Computed values

Formula & Space group & System & Functional & Remark & Formation energy [eV per atom] \\
\hline
ScTi4Rh5 & P4/mmm & - & r2SCAN+SOC & doubtful: it includes the strain energy of another functional's geometry & -0.85 \\
PdF4 (palladium tetrafluoride) & Cmce, orthorhombic & - & LDA & doubtful: it includes the strain energy of another functional's geometry & -1.27 \\
Y2AlGaO6 & P21/c & - & r2SCAN & - & -3.37 \\
CoAg intermetallic & P3m1, trigonal & - & r2SCAN & - & 0.27 \\
Cu4CoSi2S7 & C2, monoclinic & - & MS1 & not the ground state; doubtful: it includes the strain energy of another functional's geometry & -0.45 \\
Nb2Mo6CN7 & P3m1, trigonal & - & r2SCAN+rVV10 & doubtful: it includes the strain energy of another functional's geometry & -0.72 \\
Y3Sc3P2As3Sb & Cm, monoclinic & - & PET-OMat-S (machine-learned potential) & - & -1.38 \\
Ti3Mo2Pt intermetallic & Cmmm, orthorhombic & - & r2SCAN+SOC & doubtful: it includes the strain energy of another functional's geometry & -0.48 \\
Bi2InSbTe6 & Imm2, orthorhombic & - & BEEF-vdW & doubtful: it includes the strain energy of another functional's geometry & -0.03 \\
YRhAl4Ge2 & R-3m & - & r2SCAN+D3(BJ)+SOC & doubtful: it includes the strain energy of another functional's geometry & -0.66 \\
ordered Si0.5Ge0.5 & Cm, monoclinic & - & LDA & doubtful: it includes the strain energy of another functional's geometry & 0.02 \\
cesium indium bromide (CsInBr2) & C2/c, monoclinic & - & LAK & doubtful: it includes the strain energy of another functional's geometry & -1.60 \\
Sc8AsPS4 & Amm2, orthorhombic & - & r2SCAN & - & -1.69 \\
CaAlAsO & P6_3mc, hexagonal & - & HSE06 & - & -1.97 \\
GaGeSe & R-3m, rhombohedral & free-standing 2D crystal, 1-layer-thick film & PBEsol+D3(BJ) & doubtful: it includes the strain energy of another functional's geometry & -0.26 \\
HfZrAg intermetallic & P4/mmm, tetragonal & - & vdW-DF-cx & doubtful: it includes the strain energy of another functional's geometry & -0.12 \\
Ba4Co3NiGa8 intermetallic & Cm, monoclinic & - & r2SCAN+rVV10 & doubtful: it includes the strain energy of another functional's geometry & -0.32 \\
Ti3Ni intermetallic & P6_3/mmc, hexagonal & - & RPA@PBEsol & doubtful: it includes the strain energy of another functional's geometry & -0.04 \\
NiAuSn6 & R-3 & - & PBEsol & - & -0.11 \\
Ge5SeS5 & P1 & - & PET-OMat-S (machine-learned potential) & - & -0.20 \\
Ge3SeTe2 & P3m1 & - & LDA & doubtful: it includes the strain energy of another functional's geometry & -0.11 \\
Ba3Ag2Sn2 intermetallic & C2/m, monoclinic & - & MACE-MPA-0 (machine-learned potential) & - & -0.50 \\
ordered In0.5Ga0.5As0.375Sb0.625 & Cm, monoclinic & - & PBEsol & - & -0.13 \\
Co4InSn4Pb3 & Amm2 & - & HSE06 & doubtful: it includes the strain energy of another functional's geometry & 0.32 \\